DFT results

| Compound | Space group | Case | Theory | Remark | Result |
|---|---|---|---|---|---|
| tetragonal LaYNb₄Ru₆ | I4/mmm | - | HSE06 | - | theoretical bandgap 0.0 eV |
| tetragonal Sr₂Ca₂Bi₂S | I4/mmm | -4.5% uniaxial strain along [001], other dimensions held | evGW0@r2SCAN | - | theoretical bandgap 1.2 eV |
| Ti2Ge | P4/nmm | - | LDA | - | theoretical bandgap 0.0 eV |
| trigonal AuAs | P-3m1 | - | rev-vdW-DF2 | doubtful | Fermi-surface average of v_F 7.908 10⁵ m/s |